Calculated properties

Formula  System  Functional  Remark  Result
hydroxylated monoclinic HfO₂ (-111) facet with 2.3 terminal OH and 2.3 μ-OH groups per nm²  N atom (bonded to 2 H and N; accepting an H bond from O, donating an H bond to O) of intact adsorbed N2H4, adsorbed at a surface density of 0.76 × 10¹⁴ per cm²  HSE06 ΔSCF on r2SCAN+rVV10 geometries  its lab check passed, but had no case like this  N 1s core-level binding energy (CLBE, from the surface's pre-adsorption vacuum level, aligned to one measured peak) 405.67 eV
β-Si3N4(0001) with 6.0 NH2 and 6.0 NH per nm²  N atom (in Cl3H3MoN2; bonded to H, N and Mo) of the adsorbed product of the step N-MoCl4* + N2H4 → N-MoCl3(NHNH2)* + HCl (earlier: MoCl5 binds at N-H and loses Cl as HCl), coverage 0.67 per nm²  HSE06 ΔSCF on r2SCAN+rVV10 geometries  its lab check passed, but had no case like this; the product may have lower forms  N 1s core-level binding energy (CLBE, from the surface's pre-adsorption vacuum level, aligned to one measured peak) 402.20 eV; N 1s core-level shift with respect to the substrate line 1.76 eV
clean Mo(110) surface  N atom (bonded to H and 2 Si, and to Mo of the surface) of intact adsorbed SiMe3(NHSiMe3), adsorbed at a surface density of 0.89 × 10¹⁴ per cm²  PBEsol ΔSCF on r2SCAN+rVV10 geometries  its lab check passed, but had no case like this  EB(N 1s) (EF = 0, calibrated to one experimental line) 398.50 eV
Ru(0001) surface with a monolayer of hydrogen adsorbed at fcc hollow sites  N atom (bonded to O, and to 3 Ru of the surface) of intact adsorbed NO, adsorbed at a surface density of 0.99 × 10¹⁴ per cm²  r2SCAN ΔSCF on r2SCAN+rVV10 geometries  a bond of the surface opens  EB(N 1s) (EF = 0, calibrated to one experimental line) 399.91 eV
CoSi₂(111) (bare, Si-Co-Si termination)  N atom (bonded to 2 C and Ti) of intact adsorbed Ti(NMe2)4, adsorbed at a surface density of 0.91 × 10¹⁴ per cm²  PBEsol ΔSCF on r2SCAN+rVV10 geometries  its lab check passed, but had no case like this; the hole is probably overscreened in this small cell  EB(N 1s) (EF = 0, calibrated to one experimental line) 398.23 eV
gaseous tetrakis(ethylmethylamido)tin (Sn(NEtMe)4)  N atom (bonded to 2 C and Sn; one of 4 alike), isolated-molecule calculation  RPBE ΔSCF on r2SCAN+rVV10 geometries  -  N 1s binding energy (referenced to the vacuum level, calibrated to one measured line) 403.05 eV; nitrogen 1s core-electron binding energy shift (ΔCEBE) from N bonded to 3 H in gaseous NH₃ -2.47 eV
bare TiN (100) substrate  surface N atom (bonded to 5 Ti, and to In of the adsorbate; level with the adsorbate-free surface's top heavy atom) beside intact adsorbed InMe3, adsorbed at a surface density of 0.86 × 10¹⁴ per cm²  r2SCAN ΔSCF on r2SCAN+rVV10 geometries  its lab check passed, but had no case like this  EB(N 1s) (EF = 0, calibrated to one experimental line) 397.10 eV; N 1s core-level shift with respect to the substrate line -0.12 eV; N 1s initial-state shift vs. the substrate line -0.05 eV; N 1s core-level shift from the substrate line (final-state part only) -0.07 eV
clean Rh(111) surface  N atom (bonded to 2 H and N, and to Rh of the surface; one of 2 alike) of intact adsorbed N2H4, adsorbed at a surface density of 1.01 × 10¹⁴ per cm²  PBEsol ΔSCF on r2SCAN+rVV10 geometries  -  EB(N 1s) (EF = 0, calibrated to one experimental line) 401.10 eV
(100) surface of Si₀.₅Ge₀.₅ with each dimer capped by OH at silicon and H at germanium, the groups alternating sides along the row  N atom (in C6H18HfN3; bonded to 2 C and Hf; one of 3 alike) of the adsorbed product of the step O-H* + Hf(NMe2)4 → O-Hf(NMe2)3* + HNMe2, adsorbed at a surface density of 0.82 × 10¹⁴ per cm²  r2SCAN ΔSCF on r2SCAN+rVV10 geometries  its lab check passed, but had no case like this; one random arrangement of the alloy; the product may have lower forms  N 1s core-level binding energy (CLBE, from the surface's pre-adsorption vacuum level, aligned to one measured peak) 402.43 eV
bare RuAl (110) substrate  N atom (bonded to H and 2 C, and to Ru of the surface) of intact adsorbed HNMe2, adsorbed at a surface density of 1.00 × 10¹⁴ per cm²  RPBE ΔSCF on r2SCAN+rVV10 geometries  its lab check passed, but had no case like this  EB(N 1s) (EF = 0, calibrated to one experimental line) 400.08 eV
model 3 of the SiO₂/Si(001) interface  added N atom (bonded to 3 Si at 1.76 to 1.85 Å; 1.1 Å into the Si from the interface) at a Si dangling bond (backed by three Si, a centre of the Pb family) with N in place of the Si (charge 0; 1.1 Å into the Si from the interface) in a stack  HSE06 ΔSCF  atoms' shifts narrowly missed their lab check; one small model of the interface  N 1s binding energy relative to the Si valence band maximum, calibrated to one experimental peak 397.18 eV
α-cristobalite SiO₂(101) with 4.9 Q³ silanols/nm²  N atom (in C9H23HfN3; bonded to 2 C and Hf; accepting an H bond from O; one of 2 alike) of the adsorbed product of the step O-Hf(NEtMe)3* + H → O-Hf(NEtMe)2(NMeCHMe)* + H2 (earlier: Hf(NEtMe)4 binds at O-H and loses NEtMe as HNEtMe), adsorbed at a surface density of 0.61 × 10¹⁴ per cm²  HSE06 ΔSCF on r2SCAN+rVV10 geometries  its lab check passed, but had no case like this; the product may have lower forms  N 1s core-level binding energy (CLBE, from the surface's pre-adsorption vacuum level, aligned to one measured peak) 403.14 eV
OH-terminated amorphous InGaZnO₄ (6.9 OH nm⁻²)  N atom (in C8H25N4Sn; bonded to 2 C and Sn, and to Ga of the surface) of reacted Sn(NMe2)4 (turned into C8H25N4Sn (with H from the slab, on Ga and O)), adsorbed at a surface density of 0.86 × 10¹⁴ per cm²  r2SCAN ΔSCF on r2SCAN+rVV10 geometries  its lab check passed, but had no case like this; one small patch, and a learned potential made the glass; the surface is metastable, as it has a lower form; other products may be lower  N 1s core-level binding energy (CLBE, from the surface's pre-adsorption vacuum level, aligned to one measured peak) 403.96 eV
Ir(111)-(2×2) with 0.25 ML of O in fcc sites  N atom (bonded to H and 2 Si; donating an H bond to O) of intact adsorbed SiMe3(NHSiMe3), adsorbed at a surface density of 0.98 × 10¹⁴ per cm²  RPBE ΔSCF on r2SCAN+rVV10 geometries  its lab check passed, but had no case like this  EB(N 1s) (EF = 0, calibrated to one experimental line) 396.90 eV
structurally distorted (100)-oriented cubic TaN with a bare surface  surface N atom (bonded to 4 Ta, and to C of the adsorbate; 0.3 Å above the adsorbate-free surface's top heavy atom) beside intact adsorbed HCOOH, adsorbed at a surface density of 0.65 × 10¹⁴ per cm²  RPBE ΔSCF on r2SCAN+rVV10 geometries  its lab check passed, but had no case like this; the thin slab distorts; the surface is metastable, as it has a lower form; the slab is probably too thin, so it may be 0.4 eV off; at best metastable, as a reacted form is lower  EB(N 1s) (EF = 0, calibrated to one experimental line) 398.36 eV; N 1s core-level shift with respect to the substrate line -0.09 eV
Si(100)-(2×1), with one OH and one H on each dimer, and every OH on the same side of the row  N atom (in C11H24N3Zr; bonded to H, 2 C and Zr) of reacted ZrCp(NMe2)3 (turned into C11H24N3Zr (with H from the slab, on O)), coverage 0.85 per nm²  HSE06 ΔSCF on r2SCAN+rVV10 geometries  its lab check passed, but had no case like this; other products may be lower  N 1s core-level binding energy (CLBE, from the surface's pre-adsorption vacuum level, aligned to one measured peak) 404.79 eV
(10-10)-oriented AlN whose outermost Al atoms each carry one NH₂ and whose outermost N atoms each carry one H  surface N atom (bonded to 3 H and Al; donating an H bond to F, donating an H bond to N; 0.1 Å above the adsorbate-free surface's top heavy atom) beside the adsorbed product of the step N-H* + WF6 → N-WF5* + HF, adsorbed at a surface density of 1.08 × 10¹⁴ per cm²  r2SCAN ΔSCF on r2SCAN+rVV10 geometries  its lab check passed, but had no case like this; the product may have lower forms  N 1s core-level binding energy (CLBE, from the surface's pre-adsorption vacuum level, aligned to one measured peak) 404.15 eV; N 1s core-level shift with respect to the substrate line 3.28 eV; N 1s initial-state shift vs. the substrate line 1.85 eV; N 1s core-level shift from the substrate line (final-state part only) 1.43 eV
GaN(0001) with three NH₂ and one NH₃ per four outermost Ga atoms, one on each  surface N atom (bonded to 2 H and Ga; accepting 2 H bonds from N, donating 2 H bonds to N; level with the surface's top heavy atom; one of 9 alike)  PBEsol ΔSCF on r2SCAN+rVV10 geometries  its lab check passed, but had no case like this; the slab has an unscreened polarization field  N 1s binding energy (referenced to the vacuum level, calibrated to one measured line) 401.92 eV
clean (10-10) surface of wurtzite ZnO  N atom (in C3H8N; bonded to 2 C, and to 2 Zn of the surface) of the adsorbed product of the step Hf(NEtMe)4 → Hf(NEtMe)3* + NEtMe*, adsorbed at a surface density of 0.75 × 10¹⁴ per cm²  r2SCAN ΔSCF on r2SCAN+rVV10 geometries  its lab check passed, but had no case like this; the product may have lower forms  N 1s core-level binding energy (CLBE, from the surface's pre-adsorption vacuum level, aligned to one measured peak) 402.86 eV